* (10-10)-oriented Zr2CAl MAX phase surface, slab thickness = 5.7 Å: PBE computed band gap 0.00 eV
* orthorhombic ZnGaAlO4 (Imma, #74), neutral point defect Zn_Al, 28 atoms per supercell: r2SCAN mean outward shift of the defect site's first shell of neighbours 0.111 Å, largest shift of a host atom 0.128 Å
* VRuO4 (P21/c), (010) surface, 4.7 Å film: PBE density of states within about 0.2 eV of the Fermi level 0.687 states/eV per atom
* orthorhombic SnSi2CGe2 (Imm2, #44): PET-OMAD-S (machine-learned potential) bulk modulus 90 GPa
* orthorhombic Ta2AsP (Imm2, #44): PBE energy of formation -0.74 eV/atom
* TaN (P63/mmc), (10-10) surface, 5.0 Å film: vdW-DF-C09 (remark: doubtful: it includes the strain energy of another functional's geometry) surface energy 2.81 J/m2
* (110)-oriented face-centered cubic copper surface, slab thickness = 8.7 Å: LDA work function 4.71 eV; vs lab value: work function = 4.48 eV (fcc, single crystal, (110) face, photoemission)
* CrCoS2Br2, 2D form: PBE mean distance to the nearest neighbour 2.342 Å, height between the outermost atoms 5.558 Å, lattice constant a 5.736 Å, lattice constant b 5.741 Å, mean distance from Cr to its 6 nearest neighbours 2.422 Å, mean distance from Co to its 6 nearest neighbours 2.331 Å
* zinc-blende AlP (F-43m): PET-OMat-S (machine-learned potential) bulk modulus 82 GPa; vs lab value: bulk modulus = 95 GPa
* Fe2P (P-62m), Se substituting for P (site 2 of 2), 1 in 9: PBE lattice constant a 5.807 Å, lattice constant c 3.471 Å, mean distance from the doped site to its 9 nearest neighbours 2.375 Å, change in volume per atom 1.403 %
* (10-10)-oriented trigonal TiCrAlC surface (P-3m1, #164), slab thickness = 7.7 Å: PBEsol (remark: doubtful) density of states within about 0.2 eV of the Fermi level 1.030 states/eV per atom
* monoclinic Ti2GeO6 (C2, #5): PBEsol density 2.853 g/cm³, mean distance to the nearest neighbour 1.771 Å, lattice constant a 9.251 Å, lattice constant b 5.595 Å, lattice constant c 5.951 Å, β of the conventional cell 92.37 °
* zinc-blende gallium nitride, point defect Ge_Ga, 1-in-16 replacement: MACE-MPA-0 (machine-learned potential) substitution energy 0.99 eV
* (010)-oriented orthorhombic tungsten diphosphide surface (Cmc21, #36), slab thickness = 22.4 Å: PBE mean distance to the nearest neighbour 2.288 Å, distance between the film's outermost nuclei 21.44 Å, shortest distance between two atoms 2.160 Å
* (11-20)-oriented wurtzite magnesium oxide surface, slab thickness = 8.3 Å: rigid-ion Morse (force field) surface energy 1.28 J/m2; vs lab value: MgO (Fm-3m): mean surface energy = 1.04 J/m² (powder, heat of solution)
* GeSi2N4 (Pm), neutral Ge vacancy (site 2 of 2), 28-atom cell: PBE net spin moment of the cell 3.994 μB, largest spin moment on one atom 0.372 μB